DFT results

glassy As2Se3, reaction As-As + HCl → As-Cl + H-As of one molecule with one As-As bond, at one 2.53 Å bond picked for a low product, with the attacked As bonded to 2 Se and 1 As, and the leaving As to 1 Se and 2 As at angles of 85° and 95° to the bond, in the product; r2SCAN+rVV10 (remark: a learned potential made the glass); distance from the attacked As to the leaving As 4.23 Å; distance from the attacked As to the molecule's Cl 2.23 Å; distance from the molecule's Cl to the transferred H 5.00 Å; distance from the leaving As to the transferred H 1.54 Å